DFT results

| Formula | Case | Theory | Remark | In 1s binding energy shift in the initial-state approximation, relative to the In mean in the pristine film [eV] | Initial-state indium 1s core-electron binding energy minus that of the same atom without the defect [eV] |
|---|---|---|---|---|---|
| amorphous InGaZnO4 (cooled at 270 K/ps) | In atom (with a share of the trapped electrons; neighbours O at 2.08, 2.14, 2.26, 2.31 and 2.51 Å; nearest metal Zn at 2.89 Å; 1.88 Å from the defect) at an O vacancy (charge 0; the missing O was bonded to 2 In and 2 Zn; nearest metals Zn at 1.5 Å, Zn at 1.9 Å, In at 1.9 Å, In at 2.4 Å and Ga at 3.5 Å) | r2SCAN meta-GGA | not checked against measurements; a learned potential made the glass; with the core hole its sign may differ | 0.07 | 0.44 |